Simulation summary

We ran HSE on FrMnInF6 (Imma) and found that its max. abs. magnetic moment per Mn atom (within atomic spheres) is 4.21 μB.
When AsMgMn2O4 (C2/c) is calculated with HSE, the max. abs. magnetic moment per Mn atom (within atomic spheres) is 4.18 μB.
We ran HSE on Cl5CsU (C2/c) and found that its max. abs. magnetic moment per U atom (within atomic spheres) is 1.86 μB.
We ran HSE on Cl6CsNiY (P312) and found that its max. abs. magnetic moment per Ni atom (within atomic spheres) is 1.70 μB.
We ran HSE on Yb2Ti2O5Se2 (C2/m) and found that its max. abs. magnetic moment per Yb atom (within atomic spheres) is 0.98 μB.
We ran HSE on K3Na2O6Te (C2/m) and found that its max. abs. magnetic moment per O atom (within atomic spheres) is 0.26 μB.
When Mn(SO4)2 (R3) is calculated with HSE, the max. abs. magnetic moment per Mn atom (within atomic spheres) is 2.87 μB.
We ran HSE on CeCr4Am3O12 (Pm) and found that its max. abs. magnetic moment per Am atom (within atomic spheres) is 5.46 μB, its max. abs. magnetic moment per Cr atom (within atomic spheres) is 2.41 μB and its max. abs. magnetic moment per Ce atom (within atomic spheres) is 0.94 μB.
We ran HSE on Ba3Fe2O9Sc (P-3m1) and found that its max. abs. magnetic moment per Fe atom (within atomic spheres) is 3.33 μB and its max. abs. magnetic moment per O atom (within atomic spheres) is 0.11 μB.
When Ag2Cl8CrTl (P2/m) is calculated with HSE, the max. abs. magnetic moment per Cr atom (within atomic spheres) is 2.77 μB.
We ran HSE on FeO8P2Pa (P-1) and found that its max. abs. magnetic moment per Fe atom (within atomic spheres) is 3.52 μB and its max. abs. magnetic moment per Pa atom (within atomic spheres) is 0.86 μB.
When F6MnRa2 (P-3m1) is calculated with HSE, the max. abs. magnetic moment per Mn atom (within atomic spheres) is 4.26 μB.
We ran HSE on CaCrO6Si2 (C2/c) and found that its max. abs. magnetic moment per Cr atom (within atomic spheres) is 3.16 μB.
We ran HSE on CaPa2F11 (Ibam) and found that its max. abs. magnetic moment per Pa atom (within atomic spheres) is 0.39 μB.
We ran HSE on BaMo2O14P3 (Cc) and found that its max. abs. magnetic moment per Mo atom (within atomic spheres) is 0.38 μB.
When NbO5U (P222_1) is calculated with HSE, the max. abs. magnetic moment per U atom (within atomic spheres) is 0.86 μB.
We ran HSE on BaCo2Cu2O12Sr3 (Cmm2) and found that its max. abs. magnetic moment per Co atom (within atomic spheres) is 2.67 μB, its max. abs. magnetic moment per Cu atom (within atomic spheres) is 0.85 μB and its max. abs. magnetic moment per O atom (within atomic spheres) is 0.26 μB.
When NiScGaO4 (Imma) is calculated with HSE, the max. abs. magnetic moment per Ni atom (within atomic spheres) is 1.71 μB.
We ran HSE on CuO4PtRb2 (Amm2) and found that its max. abs. magnetic moment per Pt atom (within atomic spheres) is 0.46 μB.
When Bi2CuTiS5 (Cmc21) is calculated with HSE, the max. abs. magnetic moment per Ti atom (within atomic spheres) is 0.31 μB.
We ran HSE on CaMg6MnO8 (P4/mmm) and found that its max. abs. magnetic moment per Mn atom (within atomic spheres) is 4.13 μB.
We ran HSE on CaAg(SeO3)2 (C2/c) and found that its max. abs. magnetic moment per Ag atom (within atomic spheres) is 0.49 μB and its max. abs. magnetic moment per O atom (within atomic spheres) is 0.11 μB.
When Br6Cu2KPb (P1) is calculated with HSE, the max. abs. magnetic moment per Cu atom (within atomic spheres) is 0.43 μB.
We ran HSE on Cu2IrNa3O6 (C2/m) and found that its max. abs. magnetic moment per Cu atom (within atomic spheres) is 0.91 μB, its max. abs. magnetic moment per Ir atom (within atomic spheres) is 0.41 μB and its max. abs. magnetic moment per O atom (within atomic spheres) is 0.30 μB.
We ran HSE on Ac2CoLiO6 (I4/mmm) and found that its max. abs. magnetic moment per Co atom (within atomic spheres) is 1.79 μB.
When Ag2ZnFeF7 (Imma) is calculated with HSE, the max. abs. magnetic moment per Fe atom (within atomic spheres) is 4.11 μB.
We ran HSE on AgCr2O7Sc (C2) and found that its max. abs. magnetic moment per Cr atom (within atomic spheres) is 0.81 μB.
When B4CuHo2O10 (P2_1/c) is calculated with HSE (remark: 4f moments left out), the max. abs. magnetic moment per Cu atom (within atomic spheres) is 0.75 μB.
We ran HSE on AgRh(PO4)2 (P-1) and found that its max. abs. magnetic moment per Ag atom (within atomic spheres) is 0.56 μB and its max. abs. magnetic moment per Rh atom (within atomic spheres) is 0.55 μB.
We ran HSE on CsF6MoRb2 (P2_1/c) and found that its max. abs. magnetic moment per Mo atom (within atomic spheres) is 1.76 μB.
When C10H12CdCl2CuN4O7 (P-1) is calculated with HSE, the max. abs. magnetic moment per Cu atom (within atomic spheres) is 0.74 μB.
We ran HSE on CuFeO3 (R-3) and found that its max. abs. magnetic moment per Fe atom (within atomic spheres) is 3.91 μB and its max. abs. magnetic moment per Cu atom (within atomic spheres) is 1.04 μB.